First-principles data

Ta2NbWCo8 [P3m1, no. 156], neutral interstitial carbon atom (C_i), 36-atom supercell / PBEsol / density of states within about 0.4 eV of the Fermi energy: 1.311 states/eV per atom / total spin moment per cell: 0.001 Bohr magnetons / maximum spin magnetic moment on a single atom: 0.000 Bohr magnetons
Ni13Al3 [Amm2, no. 38] / r2SCAN / density of states within about 0.4 eV of the Fermi energy: 1.022 states/eV per atom / spin polarisation of the electronic states near the Fermi level: -54.03 % / maximum spin magnetic moment on a single atom: 0.532 Bohr magnetons
TaNb2AlB8 [P6/mmm, no. 191], tungsten substituting for tantalum (W_Ta), sublattice concentration 1/4 / r2SCAN+rVV10+SOC / density of states within about 0.4 eV of the Fermi energy: 0.248 states/eV per atom
Mg14YSc [P4/mmm, no. 123], indium substituting for magnesium (In_Mg) (next to 8 Mg), 7.14% In doping / LDA (VWN)+SOC / density of states within about 0.4 eV of the Fermi energy: 0.521 states/eV per atom
AlSi2O6 [C222, no. 21] / PBEsol / density of states within about 0.4 eV of the Fermi energy: 0.604 states/eV per atom
HfTa4Nb2C7 [C2/m] / r2SCAN / density of states within about 0.4 eV of the Fermi energy: 0.295 states/eV per atom
MoIrSi [Pnma, no. 62], gallium substituting for silicon (Ga_Si), sublattice concentration 1/8 / HISS (remark: doubtful: the cell isn't fully relaxed) / density of states within about 0.4 eV of the Fermi energy: 0.270 states/eV per atom
Cr2WMoC4 [Pmm2] / HSEsol / density of states within about 0.4 eV of the Fermi energy: 0.190 states/eV per atom
PtPd2Al [I4/mcm], Ag substituting for Pt, 1 in 8 / r2SCAN / density of states within about 0.4 eV of the Fermi energy: 0.515 states/eV per atom
Co2B [I4/mcm, no. 140], magnesium substituting for cobalt (Mg_Co), sublattice concentration 1/16 / r2SCAN / density of states within about 0.4 eV of the Fermi energy: 0.658 states/eV per atom / spin polarisation of the electronic states near the Fermi level: -60.37 % / total spin moment per cell: 18.6 Bohr magnetons / maximum spin magnetic moment on a single atom: 1.531 Bohr magnetons
Sr2PtZn [Amm2, no. 38], mercury substituting for zinc (Hg_Zn), sublattice concentration 1/6 / OFR2 / density of states within about 0.4 eV of the Fermi energy: 0.557 states/eV per atom
Hf2NiAsP [P63/mmc] / TM / density of states within about 0.4 eV of the Fermi energy: 0.260 states/eV per atom
Hf5Ti2C3N4 [R3m], Ge substituting for C (next to 3 Hf and 3 Ti), 16.7% Ge / PBEsol (remark: doubtful: the average over energy may be far from the value at the Fermi level itself, and can even change the other way) / density of states within about 0.4 eV of the Fermi energy: 0.309 states/eV per atom
Mg2La3Ga9 [C2/m], neutral Mg-on-Ga antisite (3-fold site), 28-atom cell / r2SCAN / density of states within about 0.4 eV of the Fermi energy: 0.361 states/eV per atom
A15 Nb3Pt [Pm-3n, no. 223] / LDA (remark: doubtful: the average over energy may be far from the value at the Fermi level itself, and can even change the other way) / density of states within about 0.4 eV of the Fermi energy: 1.116 states/eV per atom
PdGa [P213] / HISS / density of states within about 0.4 eV of the Fermi energy: 0.231 states/eV per atom